LDA gives Ba2Au4ZnGaIn2 [C222] (remark: doubtful: it includes the strain energy of another functional's geometry) a ΔH_mix relative to BaAu2ZnIn (I-4m2) and BaAu2GaIn (I-4m2) of 1.565 meV atom⁻¹.